First-principles data

rVV10 gives ordered NbMo0.5W0.5S4 (Pmm2) a density of states N(E) averaged over approximately EF ± 0.4 eV of 0.533 states/eV per atom, a polycrystalline shear modulus in the Voigt-Reuss-Hill approximation of 29.12 GPa, an aggregate Young's modulus Y (VRH) of 74.24 GPa and a VRH Poisson's ratio of 0.275.
r2SCAN predicts that C26H12Br4GaS14 (P2_1/m) has a density of states N(E) averaged over approximately EF ± 0.4 eV of 0.054 states/eV per atom.
LDA gives Au8InSn2 (C2/m) ((001) in-plane biaxial strain of -0.75%) a density of states N(E) averaged over approximately EF ± 0.4 eV of 0.328 states/eV per atom.
PBEsol gives ZrGe5As8 (I-4) a density of states N(E) averaged over approximately EF ± 0.4 eV of 0.353 states/eV per atom.